La2Rh2Cd [P4/mbm] (r2SCAN structure) was studied in PBEsol, where its average Fermi velocity equals 3.26 ×10⁵ m/s.
barium zinc silicide (BaZnSi) [P63/mmc] (r2SCAN structure) was studied in LAK, where its average Fermi velocity equals 4.91 ×10⁵ m/s.